First-principles data

Calculations on Sn3V2S10 (C2/m) with rVV10 yield a heat of formation of -0.6 eV/atom.
With r2SCAN+D3(BJ), we obtain for Zr4N4At3I (Fmm2) a heat of formation of -1.7 eV/atom.
With r2SCAN+SOC, we obtain for AgBa2 (P-3m1) a heat of formation of -0.1 eV/atom.
Calculations on Ag6RbCsTe2S2 (Cm) with GGA-PBEsol yield a heat of formation of -0.3 eV/atom.
With r2SCAN+D3(BJ), we obtain for W4SnS10 (Cm) a heat of formation of -0.8 eV/atom.
With GGA-PBEsol, we obtain for ScFeRuCP (Cmc21) a heat of formation of -0.7 eV/atom.
With r2SCAN+SOC, we obtain for Rh4Pt (I4/m) (remark: doubtful: it includes the strain energy of another functional's geometry) a heat of formation of 0.0 eV/atom.
With r2SCAN+D3(BJ), we obtain for Pd4RhTi5 (P4/mmm) a heat of formation of -0.6 eV/atom.